{"compound": "hafnium oxide (HfO2)", "space_group": "No. 137", "system": "brittle cleavage parallel to the (100) crystallographic plane, tetragonal structure, cleavage between layers 1.79 Å apart, with Hf and O in the outermost layer of each surface", "method": "r²SCAN", "rigid decohesion energy at an opening of 1.4 Å [J m-2]": 3.774, "rigid decohesion energy at an opening of 1.9 Å [J m-2]": 4.381, "rigid decohesion energy at an opening of 2.6 Å [J m-2]": 4.768, "rigid decohesion energy at an opening of 3.6 Å [J m-2]": 4.944, "unrelaxed W_sep at large separation [J m-2]": 4.998}
{"compound": "strontium oxide (SrO)", "space_group": "No. 225", "system": "brittle cleavage parallel to the (210) crystallographic plane, strontium and oxygen in the top layer of each fracture surface, split between planes spaced 1.15 Å apart", "method": "r²SCAN", "rigid decohesion energy at an opening of 0.15 Å [J m-2]": 0.057, "rigid decohesion energy at an opening of 0.3 Å [J m-2]": 0.194, "rigid decohesion energy at an opening of 0.45 Å [J m-2]": 0.376, "rigid decohesion energy at an opening of 0.6 Å [J m-2]": 0.576, "rigid decohesion energy at an opening of 0.8 Å [J m-2]": 0.846, "rigid decohesion energy at an opening of 1.05 Å [J m-2]": 1.159}
{"compound": "Mo", "space_group": "No. 229", "system": "decohesion at a (100) layer of ruthenium atoms substituting for molybdenum, Γ_Ru = 2.52 nm⁻² (1 per 4 primitive 2D cells), cell charge q = 0, cleaved between atomic planes spaced by 1.58 Å", "method": "r²SCAN", "remark": "r2SCAN probably overstates the clean faces' magnetism", "unrelaxed W_sep at large separation [J m-2]": 7.099}
{"compound": "hafnium carbide (HfC)", "space_group": "No. 225", "system": "brittle cleavage parallel to the (110) crystallographic plane, hafnium and carbon in the top layer of each fracture surface, split between planes spaced 1.64 Å apart", "method": "r²SCAN", "rigid decohesion energy at an opening of 0.15 Å [J m-2]": 0.207, "rigid decohesion energy at an opening of 0.3 Å [J m-2]": 0.717, "rigid decohesion energy at an opening of 0.45 Å [J m-2]": 1.395, "rigid decohesion energy at an opening of 0.6 Å [J m-2]": 2.142, "rigid decohesion energy at an opening of 0.8 Å [J m-2]": 3.141, "rigid decohesion energy at an opening of 1.05 Å [J m-2]": 4.286}
{"compound": "intermetallic ZrAl3", "space_group": "No. 139", "system": "brittle cleavage parallel to the (110) crystallographic plane, D0₂₃ structure, one plane's atoms apportioned to both separated surfaces, each with Al outermost", "method": "r²SCAN", "remark": "r2SCAN probably overstates the clean faces' magnetism; this cut was chosen for its relaxed work, and a flat one may break fewer bonds", "rigid decohesion energy at an opening of 0.15 Å [J m-2]": 0.093, "rigid decohesion energy at an opening of 0.3 Å [J m-2]": 0.326, "rigid decohesion energy at an opening of 0.45 Å [J m-2]": 0.640, "rigid decohesion energy at an opening of 0.6 Å [J m-2]": 0.994, "rigid decohesion energy at an opening of 0.66 Å [J m-2]": 1.140, "rigid decohesion energy at an opening of 0.8 Å [J m-2]": 1.480}